Formula	Space group	System	Method	Remark	Result
Si dangling bond (backed by two Si and one O) with added SH near the interface of HfO2 on Si(001)	-	at a depth of 0.5 Å in Si, measured from interface 1 between its upper (001) face and HfO$_{2}$	DFT-r2SCAN	one site in one model; the site was built around H, so may be tight; a lower structure may be missing; the passivant also bonds to other atoms; not checked against measurements	binding energy of SH at the defect relative to a free SH radical (positive if bound), same charge 0 before and after 3.05 eV; binding energy (positive if bound) relative to a free SH radical (Fermi level at the VBM of Si) 3.05 eV; binding energy (positive if bound) relative to a free SH radical (Fermi level at mid-gap of Si) 3.05 eV; binding energy (positive if bound) relative to a free SH radical (Fermi level at the CBM of Si) 3.05 eV
amorphous Ga-Zn oxide (Ga:Zn = 5:1)	-	O vacancy holding one H (charge 0; as H on metal; the missing O was bonded to 3 Ga; nearest metals Ga at 1.3 Å, Ga at 1.7 Å, Ga at 2.8 Å, Ga at 3.3 Å and Ga at 3.5 Å)	DFT-r2SCAN	not checked against measurements; a learned potential made the glass; this form is never the stable one in HSE06	overall ESR hyperfine broadening from In, Ga and H nuclei (standard deviation σ) 80.6 mT; overall ESR hyperfine broadening from In, Ga and H nuclei (standard deviation σ, single dominant nucleus excluded) 40.6 mT; fractional spin participation ratio in a supercell of approximately 170 atoms 0.050
NO adsorbed on the α-cristobalite SiO$_{2}$ (101) surface with 2.4 OSiMe3 nm⁻² and 2.4 OH nm⁻²	-	coverage 0.61 per nm², reacted: CH3NO (with CH3 from the surface, on Si)	r2SCAN+rVV10	not checked against measurements; one of several forms of this termination; other products may be lower	adsorption energy of the reacted state relative to the gas-phase molecule (negative if exothermic) -1.17 eV
amorphous Al2O3 with 7.2 OH per nm²	-	reaction [C5H7O2]* + MoOCl4 → Cl* + [C5H7O2]MoOCl3* at a full inhibitor layer of acetylacetone (enol) (bound by Hacac + OH* → C5H7O2* + H2O; 3.6 per nm²), 1.11 nm² cell, gas at 10 Pa	transition-state theory on r2SCAN+rVV10	not checked against measurements; a higher saddle may lie on the way; a product has no bond to the surface, and might desorb; an unconfirmed saddle; one patch of a glass that a learned potential made; the adsorbed precursor is ionized, so this holds only at about one per cell; the slab has a lower form; with estimated vibrations	log10(r$_{net}$ / s⁻¹) per site at 250 °C, competing reactions neglected -22.2; log10(r$_{net}$ / s⁻¹) per site at 400 °C, competing reactions neglected -17.4; log10(r$_{net}$ / s⁻¹) per site at 550 °C, competing reactions neglected -14.3
single F-for-O substitution in an amorphous oxide with cation composition In:Ga:Zn = 1:1:4	-	O site originally coordinated by three Zn at 1.87, 1.92 and 1.93 Å and one In at 2.24 Å	DFT-r2SCAN	a learned potential made the glass; not checked against measurements; one site in one model; in a larger cell the conduction band may take its electrons	(+/-) transition level below the conduction band -0.69 eV
wurtzite AlN with La on 33.3% of the cation sites	-	(0001) film at +1% biaxial strain, one quasi-random Al32La16N48 cell	r2SCAN+rVV10	-	mean Bader charge on Al atoms 2.47 e; mean Bader charge on La atoms 1.80 e; mean Bader charge on N atoms -2.25 e
gas-phase reaction Hf(CH3O)3Cp + cyclo[CH2SiH2CH2SiH2] → Hf(CH2SiH2CH2SiH2(cyclo[CHCHCHCHCH]))(CH3O)3	-	second reactant: a molecular model of a carbosilane ring of two Si; surface modeled: a low-k organosilicate	transition-state theory with Eckart tunneling on r2SCAN-D4//ωB97X-D3(BJ)	not checked against measurements; another of the model's groups binds in the highest saddle, which may lie too low	log10 of the high-pressure-limit rate constant (cm³ molecule⁻¹ s⁻¹) at 100 °C -40.0; log10 of the high-pressure-limit rate constant (cm³ molecule⁻¹ s⁻¹) at 200 °C -35.0; log10 of the high-pressure-limit rate constant (cm³ molecule⁻¹ s⁻¹) at 300 °C -31.6; log10 of the high-pressure-limit rate constant (cm³ molecule⁻¹ s⁻¹) at 400 °C -29.3
interstitial O in amorphous In-Ga oxide (In:Ga = 3:1)	-	at a site where it rests at charge 0 as a peroxide ion, with O bonded to In at 2.16 Å, In at 2.25 Å, In at 2.45 Å, and O bonded to Ga at 2.01 Å, In at 2.10 Å, Fermi level at the conduction band minimum, against ½O2	DFT-HSE06	a learned potential made the glass; not checked against measurements, and a related check on crystals missed; a single hole may be bound too weakly; one site in one model; a lower form of another sort isn't counted	energy required to form the defect in charge state -1 0.96 eV
diffusion of the Rh vacancy along the Σ5 (310)[001] symmetric tilt grain boundary in CsCl-type RhAl	-	-	DFT-PBEsol	not checked against measurements	segregation energy relative to the same defect in bulk RhAl (negative = favourable) -0.26 eV
rutile germania	-	Ge vacancy adjacent to a substitutional F impurity at the O site (V$_{\mathrm{Ge}}$–F$_{\mathrm{O}}$), charge -3, atom: F with 2 Ge at 1.90 to 1.91 Å, part of the defect	HSE06 ΔSCF on r2SCAN geometries	such values missed their lab check, which had only other elements	F 1s core-level shift with respect to F_O in the +1 charge state -2.22 eV
SiF$_{2}$N(CH$_{3}$)$_{2}$(ads) → SiFN(CH$_{3}$)$_{2}$(ads) + F(ads) on Si-terminated IrSi(011) (axes b < a < c)	-	-	RPBE//rev-vdW-DF2	not checked against measurements	ΔE of reaction with adsorbates at infinite separation -0.28 eV
low-density a-InGaZnO$_{4}$ model with ρ = 5.24 g·cm⁻³	-	O atom (bonded to 1 In, 1 Ga and 2 Zn; to 1 In, 1 Ga and 1 Zn without the defect; 3.09 Å from the defect) at interstitial H (charge -1; as a hydroxyl; nearest metals Ga at 2.5 Å, In at 2.6 Å, Zn at 2.8 Å, In at 3.0 Å and In at 3.1 Å)	DFT-r2SCAN	such values missed their lab check; a learned potential made the glass; metals trap two of the electrons, and in HSE06 such forms are almost never as stable as charge +1	nuclear quadrupole coupling constant C_Q of ¹⁷O 3.68 MHz; η$_{Q}$ 0.89
Si(111) with one Br on each top Si atom	-	etch step (*Si)3SiBr + Br(g) → (*Si)2SiBr2 + *Si• (Br• breaking the Si-Si back bond), cell area 1.15 nm²	HSE06-D3(BJ)//r2SCAN+rVV10	not checked against measurements; a ligand bridges two atoms, which the equation doesn't show; its electronic state is in doubt; other bonds change too; the product isn't quite the equation's; without the halogen atom's spin-orbit coupling	energy of the product relative to the separated reactants 1.99 eV
gaseous CHCCHCHCHO	-	-	PBE0-D3(BJ)	-	molecular dipole 3.48 D; highest occupied molecular orbital energy -7.69 eV; calculated ε$_{LUMO}$ − ε$_{HOMO}$ 5.14 eV; vibrational zero-point energy 186.8 kJ/mol; S°(298 K) 323 J/(mol K)
aqueous [Sc(HO2)3(H2O)3]	-	distorted dodecahedral, singlet, ligand bound by 3 O and 2 OH, protonated at O and coordinated O ×2; ligand, in any protonation state: peroxide	ωB97M-V/SMD//B3LYP-D4 with no outer waters	-	lowest Wiberg bond order from Sc to the ligand's O 0.50; highest Wiberg bond order from Sc to the ligand's O 0.52; Wiberg bond order from Sc to the ligand's OH 0.24; smallest Sc–O(water) Wiberg bond index (WBI) 0.26; highest Wiberg bond index (WBI) between Sc and a coordinated water molecule 0.28
wurtzite AlN with Ca on 16.7% of the cation sites and Hf on 16.7% of the cation sites	-	stress-free, one quasi-random Al32Ca8Hf8N48 cell	DFT-HSE06	the same calculation in r2SCAN+rVV10 missed its lab check	ε$_{∞}$,⊥ 4.72; high-frequency relative permittivity ε$_{∞}$ along c 4.89
(0001) face of bare cobalt	-	ordered monolayer of the sulfonic acid C12H26O3S (R-SO3H → RSO3* + ½ H2, R = dodecyl), surface density 3.81 molecules per nm², 1 in each cell	r2SCAN+rVV10 on rev-vdW-DF2 geometries	not checked against measurements; uncertain by about 0.2 μB	spin moment of the ferromagnetic slab after coating minus that before 0.4 μB per molecule
monoclinic hafnia	-	O vacancy adjacent to a substitutional In impurity at the Hf site (V$_{\mathrm{O}}$–In$_{\mathrm{Hf}}$), O site with 3 Hf ligands, mean bond length 2.08 Å, net spin moment 1 μB when the charge is 0 and 0 μB when it is -1	DD-r2SCAN	one charge is never the lowest (negative U); one vibration describes it poorly; such barriers missed their lab check, and real ones can be far lower	electron capture barrier E$_{b}$ (classical, CCD, initial charge state q = 0) 0.52 eV; ΔE$_{b}$ for e⁻ capture (Marcus), initial charge state 0 0.24 eV
gas-phase protolysis Cu(iPr-amd) + N2H4 → Cu(NH2NH) + HiPr-amd	-	HiPr-amd: N,N'-diisopropylacetamidine, iPr-amd: N,N'-diisopropylacetamidinate	PBE0-D3(BJ)//ωB97X-D3(BJ)	the same calculation in ωB97M-V missed its lab check on transition metals' reaction enthalpies	heat of reaction ΔH at 298 K 68.2 kJ/mol
gaseous GeH3(vinyl)	-	name: vinylgermane	ωB97M-V without VV10//ωB97X-D3(BJ)	not checked against measurements	electronic contribution to the mean static polarizability 8.70 Å³
LaNiBN	P4/nmm	r2SCAN structure	r2SCAN + SOC + Boltzmann transport with a constant mean free path	not checked against measurements	[ρ(B) − ρ(0)]/ρ(0) (orbital, B ⊥ J, mean of three axes, Bλ = 100 T nm) 1.5 %; [ρ(B) − ρ(0)]/ρ(0) (orbital, B ⊥ J, mean of three axes, Bλ = 1000 T nm) 35 %; longitudinal orbital magnetoresistance Δρ/ρ at Bℓ = 100 T nm, averaged over three axes 0.60 %; longitudinal orbital magnetoresistance Δρ/ρ at Bℓ = 1000 T nm, averaged over three axes 12 %
the aqueous equilibrium [TeO(OH)5]⁻ + C2H4O2 ⇌ [TeO(C2H3O2)(OH)4]⁻ + H2O	-	ligand, in any protonation state: acetate	LC-ωPBE-D3(BJ)/SMD//B3LYP-D4 with no outer waters	not checked against measurements, and ωB97M-V/SMD's mean absolute error on binding constants is 8.1 log units	base-10 logarithm of the equilibrium constant at 25 °C -1.1
gas-phase ligand exchange Rh(hfac)(CO)2 + Al(CH3)3 → Rh(CH3)(CO)2 + Al(hfac)(CH3)2	-	hfac: hexafluoroacetylacetonate	PBE0-D3(BJ)//ωB97X-D3(BJ)	not checked against measurements; one step's saddle wasn't found in DFT	relative enthalpy ΔH of the singlet TS in step 1 of 2 at 298 K (separated reactants as zero) -12.1 kJ/mol
4H-SiC	P63mc	Fe on Si's site, 4H polytype, charge -1, spin 5/2, on the hexagonal site of Si, about C3v symmetry, nucleus: Si with 4 C at 1.84 to 1.90 Å, 3.08 Å from the atom with the most spin, mean of 6 alike	PBEsol on HSE06 geometries	the isotropic part lacks core polarization	Fermi-contact hyperfine coupling a for silicon-29 -5.35 MHz; b(²⁹Si) (A∥ = a + 2b) -0.66 MHz